First-principles data

[transition-state theory on rev-vdW-DF2//r2SCAN+rVV10] amorphous SiO2 with 4.1 OH/nm², bis(cyclopentadienyl)ruthenium adsorbed on a full inhibitor layer of trimethoxy(propyl)silane (bound by Si(nPr)(OMe)3 + H* → SiC5H13O2* + CH4O; 2.8 per nm²), less one molecule per cell,, A = 1.45 nm² per cell (remark: not checked against measurements; one patch of a glass that a learned potential made; the slab has a lower form; with estimated vibrations): Ea(molecular desorption, 250 °C) in the Arrhenius rate law = 0.55 eV, lg(k_des/s⁻¹), molecular desorption, T = 150 °C = 9.7, lg(k_des/s⁻¹), molecular desorption, T = 250 °C = 11.0, lg(k_des/s⁻¹), molecular desorption, T = 350 °C = 11.8